Simulation summary

tetragonal HfTiN (P4/nmm, tetragonal) by BEEF-vdW → single-crystal elastic constant C33 263.6 GPa, single-crystal elastic constant C44 118.5 GPa, ν (Hill average) 0.254, longitudinal sound velocity vl (polycrystalline) 5.887 km/s, speed of sound (shear waves, polycrystal) 3.381 km/s, Debye characteristic temperature from elastic data 466.4 K